DFT results

[r2SCAN+rVV10] KGeCl3 (potassium trichlorogermanate) in P213: D_calc = 2.30 g/cc, signed distance to the hull of all other phases (positive above) = 45 meV per atom, E_coh = 3.28 eV atom⁻¹
[r²SCAN] KCl3 (potassium trichloride) in P2/m: D_calc = 1.85 g/cc, signed distance to the hull of all other phases (positive above) = 26 meV per atom, E_coh = 2.36 eV atom⁻¹
[r²SCAN] CsAl(SO4)2 (aluminum cesium sulfate) in P-3m1: D_calc = 3.15 g/cc, signed distance to the hull of all other phases (positive above) = 30 meV per atom, E_coh = 4.78 eV atom⁻¹
[r²SCAN] TlWF7 in R3: D_calc = 5.72 g/cc, signed distance to the hull of all other phases (positive above) = 27 meV per atom, E_coh = 4.50 eV atom⁻¹
[r²SCAN] Mg3S2O11Te in P1: D_calc = 2.87 g/cc, E_coh = 4.62 eV atom⁻¹
[r²SCAN] ZrOSe in P213: D_calc = 6.19 g/cc, signed distance to the hull of all other phases (positive above) = 34 meV per atom, E_coh = 6.31 eV atom⁻¹
[r²SCAN] HfTaCo2H6 in Amm2: D_calc = 10.96 g/cc, signed distance to the hull of all other phases (positive above) = 14 meV per atom, E_coh = 4.01 eV atom⁻¹, density of states at the Fermi level = 0.23 per eV per atom
[rev-vdW-DF2] GaInS2 in P63mc: D_calc = 4.25 g/cc
[r2SCAN+rVV10] PbCaTeO6 in P42nm: D_calc = 6.58 g/cc, signed distance to the hull of all other phases (positive above) = 43 meV per atom, E_coh = 4.42 eV atom⁻¹
[r²SCAN] Rb2KIrO6 in C2/m, no spin: D_calc = 4.79 g/cc, E_coh = 3.76 eV atom⁻¹
[r²SCAN] Na2TiF6 in Fddd: D_calc = 3.04 g/cc, signed distance to the hull of all other phases (positive above) = 39 meV per atom, E_coh = 4.77 eV atom⁻¹ [measured: Na2TiF6 (hexagonal, P-3m1): density 2.78 g/cm³]
[r2SCAN+rVV10] half-Heusler CdLiSb: D_calc = 5.45 g/cc, signed distance to the hull of all other phases (positive above) = -52 meV per atom, E_coh = 2.37 eV atom⁻¹